formula, space group, functional, result, expt.
Li3NiS8 (lithium nickel sulfide), #148, r2SCAN meta-GGA, crystallographic density Dx 2.79 g/cm^3; energy above the lowest-energy combination of other phases 127 meV per atom; E_coh per atom 3.28 eV atom⁻¹; electronic density of states at the Fermi level N(EF) 0.51 per eV per atom, -
RbIrTaO6 (rubidium iridium tantalum oxide), #44, r2SCAN meta-GGA, crystallographic density Dx 6.73 g/cm^3; energy above the lowest-energy combination of other phases 21 meV per atom; E_coh per atom 5.55 eV atom⁻¹, -
CuZnF4, C2/m, r2SCAN+U, crystallographic density Dx 4.95 g/cm^3; energy above the lowest-energy combination of other phases 5 meV per atom, -
thortveitite-type In2Si2O7, -, r2SCAN meta-GGA, crystallographic density Dx 5.01 g/cm^3; E_coh per atom 5.60 eV atom⁻¹, "density 5112 kg/m³, or 5.112 g/cm³"
MgSiBP3, #9, r2SCAN meta-GGA, crystallographic density Dx 2.49 g/cm^3; energy above the lowest-energy combination of other phases 143 meV per atom; E_coh per atom 4.16 eV atom⁻¹, -
Hf3GaN (hafnium gallium nitride), #63, DFT (PBEsol), crystallographic density Dx 12.82 g/cm^3; energy above the lowest-energy combination of other phases -48 meV per atom; electronic density of states at the Fermi level N(EF) 0.48 per eV per atom, -
Bi4TaO4(AsO4)3, P-4, r2SCAN+rVV10, crystallographic density Dx 8.12 g/cm^3; energy above the lowest-energy combination of other phases 17 meV per atom; E_coh per atom 4.74 eV atom⁻¹, -
AlW3O8, P-1, r2SCAN+U, crystallographic density Dx 9.15 g/cm^3; energy above the lowest-energy combination of other phases 55 meV per atom, -
SrAg2GeS4, #121, r2SCAN meta-GGA, crystallographic density Dx 4.64 g/cm^3; E_coh per atom 3.78 eV atom⁻¹, "density 4.688 g/cm³ (tetragonal, calculated from X-ray cell)"
ordered ZnSe0.5S0.5, #115, r2SCAN meta-GGA, crystallographic density Dx 4.76 g/cm^3; energy above the lowest-energy combination of other phases 10 meV per atom; E_coh per atom 3.01 eV atom⁻¹, -
Li3SnGe2 (lithium tin germanide), #63, r2SCAN+rVV10, crystallographic density Dx 4.25 g/cm^3; energy above the lowest-energy combination of other phases 73 meV per atom; E_coh per atom 2.98 eV atom⁻¹; electronic density of states at the Fermi level N(EF) 0.22 per eV per atom, -
NbP, I41md, r2SCAN meta-GGA, crystallographic density Dx 6.44 g/cm^3; energy above the lowest-energy combination of other phases -166 meV per atom; E_coh per atom 6.02 eV atom⁻¹; electronic density of states at the Fermi level N(EF) 0.05 per eV per atom, "density 6.5 g/cm³ (tetragonal, 298 K)"
Li7I8, C2, r2SCAN+D4, crystallographic density Dx 3.53 g/cm^3; energy above the lowest-energy combination of other phases 8 meV per atom, -
CoO2 (cobalt oxide), #60, r2SCAN meta-GGA, crystallographic density Dx 6.02 g/cm^3; energy above the lowest-energy combination of other phases 19 meV per atom; E_coh per atom 4.57 eV atom⁻¹; electronic density of states at the Fermi level N(EF) 0.18 per eV per atom, -
Bi6TeO12, #2, r2SCAN meta-GGA, crystallographic density Dx 8.55 g/cm^3; energy above the lowest-energy combination of other phases 7 meV per atom; E_coh per atom 3.92 eV atom⁻¹, -
Y2Zr3Rh2, C2/c, r2SCAN meta-GGA, crystallographic density Dx 6.71 g/cm^3; energy above the lowest-energy combination of other phases 105 meV per atom; E_coh per atom 5.64 eV atom⁻¹; electronic density of states at the Fermi level N(EF) 1.00 per eV per atom, -